Calculated properties

Task: estimate the r2SCAN result for Ca2Pt4GeAs3 (P-4m2).
Answer: ⟨V_Bader⟩(Ca) 13.8 Å^3, ⟨V_Bader⟩(Pt) 23.0 Å^3, ⟨V_Bader⟩(Ge) 16.4 Å^3 and ⟨V_Bader⟩(As) 18.3 Å^3

Task: estimate the r²SCAN+rVV10 result for C20H20S2 (P-1).
Answer: ⟨V_Bader⟩(C) 9.8 Å^3, ⟨V_Bader⟩(H) 7.2 Å^3 and ⟨V_Bader⟩(S) 25.0 Å^3

Task: estimate the r2SCAN result for Y11Mg9Ag4 (Cmmm).
Answer: ⟨V_Bader⟩(Y) 21.8 Å^3, ⟨V_Bader⟩(Mg) 25.9 Å^3 and ⟨V_Bader⟩(Ag) 39.9 Å^3

Task: estimate the r2SCAN result for Hf3CrAl3Ge2 (P-62m).
Answer: ⟨V_Bader⟩(Hf) 15.6 Å^3, ⟨V_Bader⟩(Cr) 21.7 Å^3, ⟨V_Bader⟩(Al) 11.0 Å^3 and ⟨V_Bader⟩(Ge) 25.4 Å^3

Q: What does r²SCAN+rVV10 give for C6H4Cl2N2Ni (Pnma)?
A: The ⟨V_Bader⟩(Ni) is 9.8 Å^3, the ⟨V_Bader⟩(C) is 10.3 Å^3, the ⟨V_Bader⟩(N) is 18.2 Å^3, the ⟨V_Bader⟩(H) is 6.0 Å^3 and the ⟨V_Bader⟩(Cl) is 25.9 Å^3.

Task: estimate the r2SCAN result for La6Ag5Zn (Immm).
Answer: ⟨V_Bader⟩(La) 25.1 Å^3, ⟨V_Bader⟩(Ag) 30.6 Å^3 and ⟨V_Bader⟩(Zn) 27.9 Å^3

Q: What does r2SCAN give for Cd2ScSbO6 (R3)?
A: The ⟨V_Bader⟩(Cd) is 14.5 Å^3, the ⟨V_Bader⟩(Sc) is 8.3 Å^3, the ⟨V_Bader⟩(Sb) is 8.8 Å^3 and the ⟨V_Bader⟩(O) is 12.6 Å^3.

Task: estimate the r2SCAN result for TiFePt6 (P4/mmm).
Answer: ⟨V_Bader⟩(Ti) 8.7 Å^3, ⟨V_Bader⟩(Fe) 9.7 Å^3 and ⟨V_Bader⟩(Pt) 16.7 Å^3

Q: What does r2SCAN give for Sc3Au2In (P-3m1)?
A: The ⟨V_Bader⟩(Sc) is 11.7 Å^3, the ⟨V_Bader⟩(Au) is 30.7 Å^3 and the ⟨V_Bader⟩(In) is 24.7 Å^3.

Task: estimate the r2SCAN result for Ca5Pt2Ag2 (Cmce).
Answer: ⟨V_Bader⟩(Ca) 15.1 Å^3, ⟨V_Bader⟩(Pt) 36.9 Å^3 and ⟨V_Bader⟩(Ag) 41.8 Å^3

Task: estimate the r2SCAN result for La2Rh4AlGe3 (P-4m2).
Answer: ⟨V_Bader⟩(La) 20.8 Å^3, ⟨V_Bader⟩(Rh) 21.5 Å^3, ⟨V_Bader⟩(Al) 8.3 Å^3 and ⟨V_Bader⟩(Ge) 16.6 Å^3

Q: What does r2SCAN give for La3Pt4Sn4 (Immm)?
A: The ⟨V_Bader⟩(La) is 21.6 Å^3, the ⟨V_Bader⟩(Pt) is 26.6 Å^3 and the ⟨V_Bader⟩(Sn) is 21.0 Å^3.

Q: What does r2SCAN give for Mg6IrBi2 (P-62m)?
A: The ⟨V_Bader⟩(Mg) is 7.7 Å^3, the ⟨V_Bader⟩(Ir) is 54.2 Å^3 and the ⟨V_Bader⟩(Bi) is 52.6 Å^3.

Task: estimate the r2SCAN result for TaMo5 (Cmmm).
Answer: ⟨V_Bader⟩(Ta) 15.0 Å^3 and ⟨V_Bader⟩(Mo) 16.2 Å^3

Task: estimate the r²SCAN+rVV10 result for Bi2Ge3Te6 (R-3m).
Answer: ⟨V_Bader⟩(Bi) 26.9 Å^3, ⟨V_Bader⟩(Ge) 20.3 Å^3 and ⟨V_Bader⟩(Te) 36.2 Å^3

Q: What does r2SCAN give for ordered BaHf0.75Ti0.25O3 (Amm2)?
A: The ⟨V_Bader⟩(Ba) is 21.9 Å^3, the ⟨V_Bader⟩(Hf) is 9.7 Å^3, the ⟨V_Bader⟩(Ti) is 7.3 Å^3 and the ⟨V_Bader⟩(O) is 13.4 Å^3.